| formula | symmetry | system | functional | C_Q(⁶⁷Zn) [MHz] | Voronoi atomic spin population ρ [electrons] |
|---|---|---|---|---|---|
| wurtzite ZnO | P63mc | N on O's site next to interstitial Zn, charge +2, spin 1/2, about C1 symmetry, nucleus: Zn with 3 O at 1.88 to 2.04 Å, 1 N at 2.04 Å and 1 Zn at 2.51 Å, 2.04 Å from the atom with the most spin | r2SCAN on HSE06 geometries | -26.2 | 0.013 |